First-principles data

Q: What does PBEsol give for CrFeCoSi in F-43m (remark: without LO-TO splitting)?
A: The highest optical phonon frequency at Γ is 349 cm-1.